HfCl4 adsorbed on a full inhibitor layer of (dimethylamino)trimethylsilane (bound by SiMe3(NMe2) → SiC5H14N* + ½ H2; 1.9 per nm²), less one molecule per cell, on Cu (110), bare (cell footprint 1.08 nm²) was studied in transition-state theory on rev-vdW-DF2//r2SCAN+rVV10 (remark: not checked against measurements; the inhibitors move aside, over an unknown barrier; with estimated vibrations), where its Arrhenius activation energy for molecular desorption (250 °C) equals 1.78 eV, its lg(k_des/s⁻¹), molecular desorption, T = 150 °C equals -3.9, its lg(k_des/s⁻¹), molecular desorption, T = 250 °C equals 0.1 and its lg(k_des/s⁻¹), molecular desorption, T = 350 °C equals 2.9.